Computed values

Q: What does r2SCAN + Boltzmann transport with a constant mean free path give for Hf3Au2Al (space group Fd-3m) (r2SCAN structure) (remark: this method missed its lab check; the bands' parts of the mean Hall coefficient nearly cancel, so unequal scattering could change even its sign)?
A: The Hall carrier concentration n_H at 295 K (from the magnitude of the mean R_H) is 2.23 ×10²² cm⁻³ and the μ_H(295 K) per nm of mean free path is 0.921 cm²/(V s).

Task: estimate the B2GP-PLYP-D3(BJ)//ωB97X-D3(BJ) result for O2CH⁻ formation via Ru atom loss upon electron attachment to gas-phase Ru(O2CH) (remark: not checked against measurements; an atom's spin-orbit lowering may be too small).
Answer: thermodynamic threshold energy at 0 K 0.28 eV

Q: What does HSE06 ΔSCF on r2SCAN geometries give for an In atom (with a share of the trapped electrons; neighbours O at 2.11, 2.14, 2.21, 2.24 and 2.34 Å; nearest metal In at 3.03 Å; 4.46 Å from the defect) at interstitial H (charge -1; as a hydroxyl; nearest metals Ga at 2.4 Å, In at 2.8 Å, In at 2.8 Å, Ga at 2.9 Å and Zn at 2.9 Å) in InGaZnO4 in a low-density amorphous state at 5.53 g/cm³ (remark: not checked against measurements; a learned potential made the glass; it may ionize in a larger cell; metals trap two of the electrons, and in HSE06 such forms are almost never as stable as charge +1; includes a lasting rearrangement of the glass; without the cell's charged background, about 0.2 eV higher per unit of positive charge)?
A: The In 3d binding energy relative to the average for indium in the defect-free film is -0.22 eV.

Task: estimate the rev-vdW-DF2//r2SCAN+rVV10 result for the reaction BuSH → SH* + C4H9* (BuSH = butanethiol) on bare Cu(111) (0.88 nm² cell) (remark: r2SCAN+rVV10 missed its lab check on barriers).
Answer: activation barrier from the adsorbed state 1.09 eV and transition-state energy relative to the separated reactants 0.18 eV

Q: What does rev-vdW-DF2//r2SCAN+rVV10 give for the reaction NH2* + HexSH → C6H13S* + NH3 (HexSH = hexanethiol) on amorphous Si3N4 with surface densities of 4.3 NH2 and 4.3 NH per nm² (1.16 nm² cell) (remark: not checked against measurements; its edge-sharing tetrahedra may be unusually reactive; one patch of a glass that a learned potential made; the gaseous product is hardly bound there; the slab has a lower form)?
A: The reaction energy from the separated reactants to the adsorbed products is -0.13 eV.

Q: What does LAK on r2SCAN geometries give for an O atom (neighbours In at 2.04 Å (which has 5 O), In at 2.08 Å (5 O), In at 2.22 Å (5 O); 2.71 Å from the defect) at interstitial H (charge -1; as H on metal; nearest metals In at 1.8 Å, In at 1.8 Å, In at 3.2 Å, In at 3.3 Å and In at 3.5 Å) in In-Ga-Zn oxide (amorphous, 10:1:1 metal atomic ratio) (remark: such values missed their lab check; a learned potential made the glass; usually not the lowest form at this charge; includes a lasting rearrangement of the glass; the sign means little, as η is near 1)?
A: The ¹⁷O quadrupolar coupling constant C_Q is 4.24 MHz and the EFG tensor asymmetry is 0.97.

Q: What does rev-vdW-DF2//r2SCAN+rVV10 give for the reaction OH* + AcOH → OAc* + H2O (AcOH = acetic acid) on methylated amorphous SiO2 (a model of SiOCH), with 2.8 Si-CH3 and 1.4 OH per nm² (1.45 nm² cell) (remark: not checked against measurements; one patch of a glass that a learned potential made; the slab may have a lower form)?
A: The reaction energy from the separated reactants to the adsorbed products is -0.27 eV, the ΔE_rxn (separated reactants → separated products) is 0.09 eV and the energy required to desorb the gaseous product is 0.36 eV.

Task: estimate the ωB97M-V//ωB97X-D3(BJ) result for the gas-phase dissociative ionization e⁻ + PH2(SiH3) → PH(SiH3)⁺ (rearranged) + H + 2 e⁻ (remark: not checked against measurements).
Answer: thermodynamic threshold energy at 0 K 11.11 eV

Q: What does optB88-vdW on rev-vdW-DF2 geometries give for an ordered monolayer of the thiol C18H38S (R-SH → RS* + ½ H2, R = octadecyl) on bare Mo(110) (4.09 molecules per nm², 2 per cell) (remark: not checked against measurements; noisy by about 0.05 eV)?
A: The WF of the uncoated surface is 4.85 eV.

Q: What does HSE give for the Fe interstitial (Fe_i) in bixbyite diindium trioxide (remark: this charge state isn't settled)?
A: The distance between Fe and its nearest neighbor O in the +3 charge state is 1.93 angstrom and the distance between Fe and its nearest neighbor O in the +2 charge state is 1.97 angstrom.

Task: estimate the LDA result for the Ca3Zr2O7 member of the Ruddlesden-Popper homologous series (stress-free, space group Cmc21, the ideal Ruddlesden-Popper cell's axes a ≤ b) (remark: the same calculation in r2SCAN+rVV10 missed its lab check).
Answer: soft TO mode frequency for E ∥ a 193 cm⁻¹, frequency of the b-polarised soft phonon 193 cm⁻¹, c-axis soft-mode frequency 94 cm⁻¹, soft-mode dielectric strength normalised to the sum over all polar phonons (E ∥ a) 0.11, proportion of the ionic dielectric response along b arising from the soft phonon 0.11 and soft-mode fraction of the ionic dielectric constant along c 0.20

Q: What does transition-state theory on rev-vdW-DF2//r2SCAN+rVV10 give for the reaction Si2H6(g) → SiH3* + SiH3* (dissociative adsorption) at the two atoms of one dimer (bare Ge and bare Ge) on otherwise H-covered Si(001)-2×1 (2.36 nm² cell) (remark: r2SCAN+rVV10 missed its lab check on barriers)?
A: The log10 r (r in s⁻¹ per free site), from the gas phase at 1 Torr and 400 °C is -2.1, the log10 r (r in s⁻¹ per free site), from the gas phase at 1 Torr and 600 °C is -1.1, the log10 r (r in s⁻¹ per free site), from the gas phase at 1 Torr and 800 °C is -0.5, the log10 r (r in s⁻¹ per free site), from the gas phase at 1 Torr and 1000 °C is 0.0, the log10(k/s⁻¹) from the adsorbed state at 400 °C is 5.9 and the log10(k/s⁻¹) from the adsorbed state at 600 °C is 7.3.

Task: estimate the ωB97X-D3(BJ) result for gaseous HfOF2⁻ (doublet, anion of: difluorooxohafnium).
Answer: Hirshfeld charge on Hf 0.33 e, Hirshfeld charge on O -0.62 e, net charge on each F atom from Hirshfeld population analysis -0.36 e, Hirshfeld spin population on the Hf atom 0.97, Hirshfeld spin population on the O atom 0.00 and Hirshfeld spin population per F atom 0.01

Task: estimate the GGA-PBEsol result for H at the (11-23)[1-100] symmetric tilt grain boundary of hcp Ru (one solute atom per 0.83 nm²) (remark: only its sign in r2SCAN was checked against measurements).
Answer: Rice-Wang strengthening energy per solute atom (positive = strengthening, negative = embrittling), solute left at its as-cleaved site -0.64 eV

Task: estimate the HSE06 (relaxed in HSE06) + transition-state theory with r2SCAN prefactors result for H at an interstitial site in amorphous In-Ga oxide (In:Ga = 1:5 at. ratio) (180-atom sample no. 6) (remark: a learned potential made the glass; the activation energy is too high, to judge by measurements).
Answer: Arrhenius activation energy of the defect diffusivity (q = +1, 100–400 °C) 1.54 eV and base-10 logarithm of the diffusivity prefactor D_0 in cm²/s in the +1 charge state, 100–400 °C -1.2

Task: estimate the rev-vdW-DF2 result for subsurface carbon occupying an interstitial position in Si-terminated TaSi2(10-12) (1.0 C atoms/nm², most stable site 2.15 to 4.3 Å deep).
Answer: z(C) − z(top atoms of clean surface) -5.03 angstrom, distance from the carbon atom to its nearest silicon neighbor 1.79 angstrom, distance from the carbon atom to its nearest tantalum neighbor 2.02 angstrom and net charge on carbon (Bader partitioning) -2.21 e